DFT results

Within HSE06+SOC, electron carriers in tetragonal Ag2AlBS4 [I-4, #82] is found to have a peak thermoelectric power factor per relaxation time at 300 K of 3.4 ×10¹⁰ W/(m K² s), a peak thermoelectric power factor per relaxation time at 600 K of 16 ×10¹⁰ W/(m K² s) and a peak thermoelectric power factor per relaxation time at 900 K of 40 ×10¹⁰ W/(m K² s).
Within r²SCAN+SOC, hole transport in hexagonal GaLuO3 [P6_3/mmc, #194] is found to have a peak thermoelectric power factor per relaxation time at 300 K of 8.9 ×10¹⁰ W/(m K² s), a peak thermoelectric power factor per relaxation time at 600 K of 19 ×10¹⁰ W/(m K² s) and a peak thermoelectric power factor per relaxation time at 900 K of 28 ×10¹⁰ W/(m K² s).
Within HSE06+SOC, electron carriers in triclinic F3OSb [P-1, #2] is found to have a peak thermoelectric power factor per relaxation time at 300 K of 3.5 ×10¹⁰ W/(m K² s), a peak thermoelectric power factor per relaxation time at 600 K of 9.7 ×10¹⁰ W/(m K² s) and a peak thermoelectric power factor per relaxation time at 900 K of 17 ×10¹⁰ W/(m K² s).
Electrons in BaAg2GeSe4 [I222] was studied in HSE06+SOC, where its peak thermoelectric power factor per relaxation time at 300 K equals 5.3 ×10¹⁰ W/(m K² s), its peak thermoelectric power factor per relaxation time at 600 K equals 15 ×10¹⁰ W/(m K² s) and its peak thermoelectric power factor per relaxation time at 900 K equals 23 ×10¹⁰ W/(m K² s).
Electron carriers in orthorhombic AgK2P [Cmcm, #63] was studied in HSE06+SOC, where its peak thermoelectric power factor per relaxation time at 300 K equals 5.1 ×10¹⁰ W/(m K² s), its peak thermoelectric power factor per relaxation time at 600 K equals 15 ×10¹⁰ W/(m K² s) and its peak thermoelectric power factor per relaxation time at 900 K equals 29 ×10¹⁰ W/(m K² s).
Within r²SCAN+SOC, electron carriers in tetragonal CaLi2O4Si [I-42m, #121] is found to have a maximum PF/τ at 900 K with a Seebeck coefficient of at least 100 μV/K in magnitude of 14 ×10¹⁰ W/(m K² s).
Within r²SCAN+SOC, hole transport in cubic double perovskite AlO6SbSr2 is found to have a peak thermoelectric power factor per relaxation time at 300 K of 31 ×10¹⁰ W/(m K² s), a peak thermoelectric power factor per relaxation time at 600 K of 64 ×10¹⁰ W/(m K² s) and a peak thermoelectric power factor per relaxation time at 900 K of 83 ×10¹⁰ W/(m K² s).
Electron carriers in wurtzite-derived BeN2Si was studied in r²SCAN+SOC, where its peak thermoelectric power factor per relaxation time at 300 K equals 11 ×10¹⁰ W/(m K² s), its peak thermoelectric power factor per relaxation time at 600 K equals 38 ×10¹⁰ W/(m K² s) and its peak thermoelectric power factor per relaxation time at 900 K equals 71 ×10¹⁰ W/(m K² s).